Simulation summary

Formula & Space group & System & Method & Remark & Result \\
\hline
TiSi & Pnma & Nb on Ti's site, rich limits set by the pure elements or spontaneous vacancies, ignoring other compounds & optB86b-vdW on r²SCAN geometries & not checked against measurements & Nb impurity formation energy in the Ti-rich limit, referenced to bulk Nb 0.32 eV; Nb impurity formation energy in the Si-rich limit, referenced to bulk Nb -1.22 eV \\
decomposition CHCHCHCHC* → CHCHC* + C2H2* on Si/Ti-terminated C54-structured TiSi2(131) (axes a < b < c) & - & - & rev-vdW-DF2 & the barrier may be too low, as DFT didn't follow the whole path & d(C–C) at the saddle point for the bond being cleaved 2.30 Å; magnitude of the imaginary vibrational wavenumber at the saddle point, slab kept rigid 246 cm⁻¹; Q_ads^TS (Bader, net) -3.91 e; ΔZPE‡ (forward) -0.11 eV \\
the intermediate in the aqueous cleavage of the Si-O bond of Si(CH2OH)(OH)2-OSiH3 (a cluster model of a low-k film or a silane's monolayer) by acid hydrolysis with H3O⁺ & - & 3 further explicit waters, etchant at 1 mol/L, associative path; at this point: adduct & B3LYP-D4/C-PCM & - & interatomic distance r(Si-O) for the bond to the departing group 1.869 Å \\
added In atom in a-LaAlO3 & - & averaged over cells with only the lowest-energy site of each counted & PBEsol on r²SCAN geometries & not checked against measurements; a learned potential made the glass & (3+/+) defect level above the top of the valence band 1.82 eV \\
cleavage of MoBr4* into MoBr3* + Br* on a tetragonal MoSi2(112) slab terminated by Si and pre-covered by 6.5 CH3 per nm² & - & lateral cell area: 1.24 nm² & RPBE//rev-vdW-DF2 & the layer has a lower arrangement that the search missed; the surface itself rearranges; the layer rearranges into a higher form than its reference, and a lower one may exist; may include a further rebuilding of the surface; it binds differently on the clean surface & E_TS(covered) − E_TS(clean), both relative to the gas phase 5.24 eV \\
ferroelectric orthorhombic HfO2 & - & nitrogen–tantalum defect pair (N_O–Ta_Hf), lowest-energy structure taken separately for each charge & DFT-HSE06 & the supercell may bias an open shell's anisotropy; not checked against measurements & variation in defect formation energy with Fermi level at the top of the valence band, charge state -1, isotropic volume change of -1.5% 32 meV; variation in defect formation energy with Fermi level at the top of the valence band, charge state -1, isotropic volume change of +1.5% -30 meV; strain-induced shift in formation energy under -2% in-plane biaxial strain on (001), q = -1, E_F = E_VBM -19 meV; strain-induced shift in formation energy under +2% in-plane biaxial strain on (001), q = -1, E_F = E_VBM -51 meV; ΔE_f (q = -1, E_F = E_VBM) at -1% strain under uniaxial stress along [100] -30 meV; ΔE_f (q = -1, E_F = E_VBM) at +1% strain under uniaxial stress along [100] 26 meV \\
clean Si0.5Ge0.5(100)-p(2×2) surface with buckled dimers & - & one impact of a neutral 15 eV Ar atom, normal incidence, impact line 0.80 Å from a top Ge atom and 1.81 Å from another Ge atom 1.5 Å below the top, slab at 0 K, at peak force on the projectile & RPBE on r²SCAN geometries & not checked against measurements; one trajectory, not a mean & system potential energy measured from that of the unperturbed target and the free projectile 7.73 eV \\
(101) face of alpha-cristobalite SiO2 carrying 4.9 hydroxyls per square nanometre as single silanols & - & O atom (in C6H16HfN2O; bonded to Hf; accepting 2 H bonds from O) of the adsorbed product of the step O-Hf(NEtMe)3* + O → O-HfO(NEtMe)2* + NEtMe (earlier: Hf(NEtMe)4 binds at O-H and loses NEtMe as HNEtMe), surface coverage 0.61 nm⁻² & r²SCAN+rVV10 & the product may have lower forms & interatomic distance between bonded O and Hf atoms 1.87 Å; shortest accepted hydrogen-bond distance r(H···A) with O as donor 1.39 Å; height z (z = 0 at the top heavy atom of the adsorbate-free surface) 1.3 Å \\
Ga3AlP4 (gallium aluminum phosphide) & P-43m & vanadium substitutional on gallium, atomically ordered alloy & DD-RSH-CAM & this method missed its lab check on levels & 0–0 transition energy for hole capture starting from charge state -1 1.65 eV; structural relaxation energy after a defect of charge -1 captures a hole 0.22 eV; mean phonon energy of the q → q + 1 hole-capture transition with q = -1 35 meV; lower-bound estimate of the Huang–Rhys parameter S for hole trapping in charge state -1 6.4; classical nonradiative hole-trapping barrier (defect charge -1 before capture) 2.28 eV; vertical emission energy for radiative hole capture by the -1 state 1.43 eV \\
Si etch reaction in which OH⁻(aq) accompanied by N(CH3)4⁺(aq) cleaves the Si-Si bond of the model cluster SiH2F-SiH3 & - & microsolvated by 3 additional H2O, c(preassociated etchant) = 1 mol/L, associative path & LC-ωPBE-D3(BJ)/SMD//B3LYP-D4 & this method missed its lab check; the change with temperature is unreliable; rough, as its top isn't a saddle & log10 of the pseudo-first-order Eyring rate constant per bond in s⁻¹ at 80 °C and 1 mol/L preassociated etchant 6.9 \\
a-In–Ga–Zn–O with cation ratio In:Ga:Zn = 5:1:6 & - & O atom (neighbours Zn at 1.97 Å (which has 4 O), In at 2.20 Å (3 O), In at 2.23 Å (6 O), In at 2.41 Å (6 O); 2.62 Å from the defect) at an O vacancy (charge 0; the missing O was bonded to 1 In and 2 Zn; nearest metals In at 1.3 Å, Zn at 1.7 Å, Zn at 2.7 Å, Zn at 2.8 Å and Zn at 3.2 Å) & LAK ΔSCF on r²SCAN geometries & not checked against measurements; a learned potential made the glass; includes a lasting rearrangement of the glass & O 1s binding energy relative to the average for oxygen in the defect-free film 0.14 eV \\
a-In–Ga–Zn–O with cation ratio In:Ga:Zn = 2:1:3 & - & Zn atom (bonded to 4 O; 3.58 Å from the defect) at interstitial H (charge +1; as a hydroxyl; nearest metals Zn at 2.4 Å, Zn at 2.5 Å, In at 2.5 Å, Ga at 2.7 Å and In at 2.7 Å) & HSE06 on r²SCAN geometries & such values missed their lab check; a learned potential made the glass; includes a lasting rearrangement of the glass & C_Q(⁶⁷Zn) 12.4 MHz \\
theta-Al2O3 & - & fluorine–hafnium defect pair (F_O–Hf_Al), charge -1, spin 1/2, on the O site with 3 Al at a mean 1.83 Å and the Al site with 6 O at a mean 1.93 Å, about C1 symmetry, nucleus: O with 3 Al at 1.76 to 1.81 Å, 3.26 Å from the atom with the most spin & DFT-HSE06 & - & Fermi contact hyperfine coupling a_iso of ¹⁷O -44.4 MHz; ¹⁷O dipolar hyperfine coupling T (A∥ = a_iso + 2T) -6.76 MHz; ¹⁷O quadrupole coupling constant 3.53 MHz; EFG asymmetry parameter η 0.34; Voronoi spin population of the atom 0.046 electrons; s contribution to the site's PAW-sphere spin magnetisation 0.005 electrons \\
six-coordinate site of α-AlF3(01-12) & - & reaction Al* + 3 F* + 2 H2(g) → Al vacancy + AlH2F(g) + 2 HF(g) at a top Al atom (originally bonded to 6 F), A = 1.92 nm² per surface cell & rev-vdW-DF2//r²SCAN+rVV10 & r2SCAN+rVV10 missed its lab check on which materials etch & energy change of the overall reaction per etched atom 8.10 eV \\
amorphous In-Ga-Zn oxide (In:Ga:Zn = 4:1:1) & - & Zn atom (bonded to 4 O; 3.94 Å from the defect) at an O vacancy (charge +2; the missing O was bonded to 2 In and 1 Ga; nearest metals In at 2.5 Å, Ga at 2.6 Å, In at 2.6 Å, In at 3.2 Å and In at 3.5 Å) & HSE06 on r²SCAN geometries & such values missed their lab check; a learned potential made the glass & C_Q(⁶⁷Zn) 7.9 MHz \\
bare Pt(111) & - & ordered monolayer of the sulfonic acid C10H5F17O3S (R-SO3H → RSO3* + ½ H2, R = 1H,1H,2H,2H-perfluorodecyl) & optB88-vdW on rev-vdW-DF2 geometries & not checked against measurements; a small difference, which magnifies errors; at one density or more, includes a rearrangement of the surface & incremental reaction energy per added molecule (3.00 → 3.75 nm⁻², negative if exothermic) -2.3 eV \\
Cl-terminated Si(111) (one Cl per top-layer Si atom) & - & reacted RuO4 (split into ClO2Ru (with Cl from the slab, on Si) and 2 × O (on Si)), surface coverage 0.87 nm⁻² & r²SCAN on r²SCAN+rVV10 geometries & other products may be lower & adsorption-induced vacuum level shift ΔE_vac (relative to the surface without adsorbate) 0.22 eV \\
bare tetragonal SrTiO3(001), TiO2-ended & - & ordered monolayer of the phosphonic acid C6H7O3P (R-PO(OH)2 → RPO3H* + H*, R = phenyl, H* on a surface anion) & BEEF-vdW on rev-vdW-DF2 geometries & not checked against measurements; a small difference, which magnifies errors & incremental reaction energy per added molecule (2.20 → 3.30 nm⁻², negative if exothermic) -2.9 eV \\
a-In–Ga–Zn–O with cation ratio In:Ga:Zn = 2:3:1 & - & H atom (neighbours Zn at 1.73 Å (which has 4 O), In at 1.84 Å (5 O); nearest O at 2.42 and 2.50 Å) at an O vacancy with one H 2.3 Å away (charge 0; as H on metal; the missing O was bonded to 2 In and 1 Ga; the metals nearest to the vacant site are Ga at 1.6 Å, In at 1.9 Å, In at 3.3 Å, In at 3.4 Å and Ga at 3.6 Å) & DFT-r2SCAN & a learned potential made the glass; this form is never the stable one in HSE06 & atomic s spin population ρ_s in the PAW sphere 0.011 electrons \\
the reaction HCOOH* → HCOO* + H* on Ir(111) precovered with 2.9 PF3 per nm² & - & 1.03 nm² cell & harmonic transition-state theory on RPBE//rev-vdW-DF2 & any barrier to entering the layer is left out & log10 of the unblocked reaction probability per gas-surface encounter at 300 °C (no blocking by the layer) -7.5 \\
BN & F-43m & boron-on-nitrogen antisite, total magnetic moment 0 μB for q = +2 and 1 μB for q = +1 & DD-r²SCAN & a lower electronic state was found; the spin is unsure; such values missed their lab check & vertical emission energy for radiative electron capture at charge state +2 5.02 eV; vertical absorption energy for exciting a valence band electron to the defect at charge +2 1.66 eV \\
hydroxylated h-La2O3(0001) with 10.0 OH/nm² & - & reaction O-H* + O-ZrCl3* → (O)2ZrCl2* + HCl (later ligand exchange; following O-H* + ZrCl4 → O-ZrCl3* + HCl; the grafted Zr is bonded to one O and two OH of the surface), lateral cell area of 1.20 nm² & ωB97M-V//r²SCAN+rVV10 & not checked against measurements & reaction energy to the separated products at the best site found 1.87 eV \\
F-covered bixbyite Y2O3(111) with 3.1 F atoms per nm² & - & reaction Y(OCH3)* + F* + Si(CH3)3(OCH3)(g) → Y(OCH3)2* + SiF(CH3)3(g) at a top Y atom (originally bonded to 3 O and 3 F), A = 1.94 nm² per surface cell & HSE06-D3(BJ)//r²SCAN+rVV10 & not checked against measurements & ΔE of ligand uptake -0.03 eV \\
4H-SiC & - & magnesium–sulfur defect pair (Mg_Si–S_C), 4H polytype, charge +1, spin 1/2, on the quasi-cubic site of C and the quasi-cubic site of Si, about C1 symmetry, nucleus: S with 3 Si at 2.16 to 2.17 Å and 1 Mg at 2.36 Å, part of the defect, 3.29 Å from the atom with the most spin & PBEsol on HSE06 geometries & the isotropic part lacks core polarization & isotropic hyperfine parameter a for ³³S -2.48 MHz; ³³S anisotropic hf interaction constant b (A_parallel = a_iso + 2b) 0.51 MHz \\
GaN(10-10) with one NH2 on each top Ga and one H on each top N, after 2.0 NH2 per nm² are replaced by F & - & A = 0.99 nm² per surface cell & rev-vdW-DF2//r²SCAN+rVV10 & - & ΔV_vac relative to the unmodified surface, referenced to the bulk-like potential in the slab interior 0.61 eV \\
the gas-phase reaction CoCp(CO)2 + Si(OCH3)(OSiH3)3 → Co(CH3O)(CO)2 + Si(OSiH3)3(cyclo[CHCHCHCHCH]) & - & second reactant: a molecular model of a methoxy group; surface modeled: silica & ωB97M-V//ωB97X-D3(BJ) & not checked against measurements; a lower saddle may exist & enthalpy change from the isolated reactants to the transition state of step 1 of 2 on the S = 1 surface at 298 K 133.2 kJ/mol \\
CaTiO3 (perovskite, 8 f.u.) with W-for-Ti substitution (×1) and Ca vacancy (×1) & - & stress-free P1 cell, most stable ordering found, pseudocubic frame with a ≤ b ≤ c & r²SCAN+rVV10 & not checked against measurements & lattice parameter along the a axis 3.809 Å; length of lattice vector b 3.809 Å; unit-cell dimension c 3.814 Å; volume per formula unit 55.33 Å³ \\
Si–N bond cleavage by aqueous HF2⁻ in the silicon nitride cluster model Si(OH)3-NH2 & - & etchant at 1 mol/L, no additional explicit waters, associative path other than the lowest found & ωB97M-V/C-PCM//B3LYP-D4 & this method missed its lab check; with so few waters the barrier may be far off; ωB97M-V's Si-N barriers are far below those from measured etch rates & Gibbs free energy barrier at 25 °C (largest rise from the reactants or any preceding minimum) 61.5 kJ/mol \\
baddeleyite (ZrO2) & - & zirconium interstitial, total magnetization (μB): 0 for q = 0, 1 for q = -1, metastable minimum for q = 0 & HISS + one-dimensional multiphonon theory with HSE06 coupling & a lower electronic state was found; one vibration describes it poorly; from an extrapolated curve; near or past the s-wave limit, so it only shows fast capture; such values missed their lab check badly, and real capture can be far faster & direct multiphonon electron capture cross-section at 300 K, charge state 0 5.7e-14 cm² \\
(Zn, Zr)-codoped Al0.75Sc0.25N in the rocksalt structure (2.08% and 2.08% of cation sites, respectively) & - & fully relaxed, single Al34Sc12ZrZnN48 SQS & DFT-PBEsol & the same calculation in HSE06 missed its lab check & computed bandgap energy (counting any defect levels) 1.37 eV \\
MgO & Fm-3m & Sc on Mg's site next to Sc on Mg's site, in its lowest form at each charge & DFT-r2SCAN & the supercell may bias an open shell's anisotropy; not checked against measurements & lowest eigenvalue of the elastic dipole tensor in charge state +1, with the Fermi level at the VBM (positive for lattice expansion) 8.3 eV; elastic dipole tensor, middle principal component, q = +1, E_F at VBM, positive if the defect expands the lattice 9.5 eV; largest eigenvalue of the defect force-dipole tensor at charge +1, with the Fermi level at the valence band edge (positive when the defect expands the lattice) 13.1 eV \\
CF2/AlN(10-10)-(OH,H) with one OH on every top Al and one H on every top N & - & molecular adsorption, coverage 1.08 nm⁻² & HSE06-D3//r²SCAN+rVV10 & not checked against measurements; the surface is metastable, as it has a lower form; at best metastable, as a reacted form is lower in r2SCAN+rVV10 & adsorption energy E_ads (negative = exothermic) -0.45 eV \\